First-principles data

Calculations on CoRu₃Pd₄Si₄ (I4̄2m, tetragonal) with PET-OMat-S (machine-learned potential) yield a heat of formation of -0.40 eV/atom. Calculations on Cd₂Hg₂SSe₃ (P3m1, trigonal) with LDA+SOC (remark: without LO-TO splitting) yield a top zone-centre optical mode of 275 cm^-1. Calculations on Mn₃CoNi₂ (P4/mmm, tetragonal) with r2SCAN yield an atomic volume of 12.2 A^3/atom. With PET-OMat-S (machine-learned potential), we obtain for Na₂InGaSe₄ (I4̄, tetragonal) (under 1.5 GPa pressure) a lowest q = 0 optical phonon frequency ν_opt (minus sign if imaginary) of 47.74 cm^-1. With r2SCAN, we obtain for SrInAlTe₄ (P4/nbm, tetragonal) a harmonic average of the effective mass of holes over crystal directions of 0.609 m_e. Calculations on Ra₄Sr₂Se₅S (C2/m, monoclinic) with HSE06 (remark: doubtful: it includes the strain energy of another functional's geometry) yield a mixing energy relative to Ra₂SrS₃ and Ra₂SrSe₃ in the Immm structure of 3.467 meV/atom. Calculations on Ti₄PtAg (Cmmm, orthorhombic) with HSE06 (remark: doubtful: it relaxed to a cell whose proportions differ from the given one's by over 8%) yield a DOS within ~0.2 eV of EF of 0.497 states/eV per atom, a Hill shear modulus of 51.97 GPa, a Hill-averaged Young's modulus of 140.0 GPa, a ν_VRH of 0.347, a polycrystalline longitudinal sound velocity of 5.153 km s⁻¹ and a transverse wave speed cT in a polycrystalline solid of 2.496 km s⁻¹. Calculations on InAl₂N₃ (Cmc2₁, orthorhombic) with r2SCAN yield an atomic volume of 11.9 A^3/atom. With HSE06, we obtain for GeSi2C2Sn (P3m1) a DOS within ~0.2 eV of EF of 0.095 states/eV per atom. With PBEsol, we obtain for Sr₂K₂AsPO₈ (Amm2, orthorhombic) a heat of formation of -2.41 eV/atom. With PET-OMat-S (machine-learned potential), we obtain for platinum silicide (P4/nmm, tetragonal) a lowest q = 0 optical phonon frequency ν_opt (minus sign if imaginary) of 91.71 cm^-1. Calculations on NaAgO2 (C2/c) with HSE06 yield a calculated energy gap of 2.73 eV. Calculations on SrCoO6Br (P312) (+0.5% uniaxial strain along [0001]) with HSE06+BSE yield a binding energy E_bind of the lowest momentum-direct exciton of 1.074 eV and a lowest dipole-allowed exciton energy of 2.150 eV. With PBEsol+SOC, we obtain for Cu2Sb-type manganese aluminum germanide a DOS within ~0.2 eV of EF of 0.453 states/eV per atom, a highest spin moment of any atom of 2.127 Bohr magnetons and a largest magnitude of the atomic orbital moment μL of 0.023 Bohr magnetons. Measurements on it find an ordered moment of 1.7 μB (Cu2Sb type, for Mn, M(I) site). With vdW-DF, we obtain for In4AsSb3 (P3m1) a DOS within ~0.2 eV of EF of 0.058 states/eV per atom. With PBEsol, we obtain for NbPdGe (I4/mmm, tetragonal) a basal-plane ρλ of 22.16 10⁻¹⁶ Ω m², a ρ0λ along c of 26.46 10⁻¹⁶ Ω m², a ν_VRH of 0.324, a polycrystalline longitudinal sound velocity of 5.602 km s⁻¹, a transverse wave speed cT in a polycrystalline solid of 2.857 km s⁻¹ and a Debye temperature from elastic constants of 380.6 K.